## zinc-blende GaSb (space group F-43m), W on Ga's site
DD-RSH-CAM results
distance from the W atom to its nearest neighbour, Sb (charge +1): 2.65 Å
displacement of the W atom from the lattice site (charge +1): 0.12 Å
distance from the W atom to its nearest neighbour, Sb (charge 0): 2.65 Å
displacement of the W atom from the lattice site (charge 0): 0.07 Å
distance from the W atom to its nearest neighbour, Sb (charge -1): 2.58 Å
displacement of the W atom from the lattice site (charge -1): 0.01 Å